Calculated properties

Ti2O (P4_2/mnm) by PBEsol+DMFT => largest lasting moment of a d shell in the paramagnet 0.100 μB, largest instantaneous moment of a d shell 1.594 μB, mass enhancement of the quasiparticles 1.250
TiO (P-6m2) by PBEsol+DMFT => largest lasting moment of a d shell in the paramagnet 0.041 μB, largest instantaneous moment of a d shell 1.450 μB
NbRuAl (Cmcm) by PBEsol+DMFT => largest lasting moment of a d shell in the paramagnet 0.073 μB, largest instantaneous moment of a d shell 1.711 μB, mass enhancement of the quasiparticles 1.109
LaNiO2 (P4/mmm), (100) in-plane biaxial strain of -3% by PBEsol+DMFT => largest lasting moment of a d shell in the paramagnet 0.734 μB, largest instantaneous moment of a d shell 1.079 μB
NiZnSi (Imma) by PBEsol+DMFT => largest lasting moment of a d shell in the paramagnet 0.039 μB, largest instantaneous moment of a d shell 0.926 μB, mass enhancement of the quasiparticles 1.082
Zr6Cr3Ir2Pt (Cmmm) by PBEsol+DMFT => largest lasting moment of a d shell in the paramagnet 1.121 μB, largest instantaneous moment of a d shell 2.289 μB, mass enhancement of the quasiparticles 1.733
TiCu5Sb (P4/mmm) by PBEsol+DMFT => largest lasting moment of a d shell in the paramagnet 0.469 μB, largest instantaneous moment of a d shell 1.721 μB, mass enhancement of the quasiparticles 1.218
YTiAu2Ge2 (P3m1), constrained to the YScAu2Ge2 lattice by PBEsol+DMFT => largest lasting moment of a d shell in the paramagnet 0.782 μB, largest instantaneous moment of a d shell 1.780 μB, mass enhancement of the quasiparticles 1.582